Computed values

According to HSE06, MgY₂Ag (#123) has a calculated band-gap energy of 0.00 eV.
According to PBEsol, LiSc₂TaO₆ (#146) ((0001) plane strained biaxially by +2.25%) has a strain energy of 10.99 meV per atom and an average in-plane stress (tensile positive) of 6.702 GPa.
At the PBEsol level, SrMoIr (P4/nmm) shows a ρ(300 K) of 29.7 uOhm cm.
According to PBEsol, Na₂SnTeO₆ (#148) has a K_0 of 139 GPa.
At the HSEsol level, zinc-blende HgTe (uniaxial strain ε = -1% along [111]) shows a strain energy of 0.162 meV per atom and a uniaxial stress (tension positive) of -0.466 GPa.
At the TM level, Ni₂CuAl₃ (#164) shows a ΔE_f of -0.51 eV atom⁻¹.
At the HISS level, Fr2CuAgS3O (Cm) shows an electron effective mass of 0.77 mₑ.
According to HSE12, ZnGaAlSeTe₃ (#1) (in the ZnInAlSeTe₃ lattice) has a calculated band-gap energy of 2.49 eV.
According to HSE06, NaBaLaCl₆ (#143) (in the NaBaLaBr₆ lattice) has a calculated band-gap energy of 5.98 eV.
According to TPSS, Au₅Pt (#123) has a mean density of states in a window of roughly ±0.2 eV centred on E_F of 0.351 states/eV per atom.
According to PET-MAD-S 1.6+D3(BJ) (machine-learned potential), Mg₂PbSiSb₄ (#82) ((001) plane strained biaxially by -0.8%) (remark: without LO-TO splitting) has a highest optical phonon frequency at Γ of 330 cm-1.
According to r2SCAN, In₆Si₅ (#167) has a frequency of the lowest Γ-point optical mode (negative values denote imaginary frequencies) of 47.06 cm-1.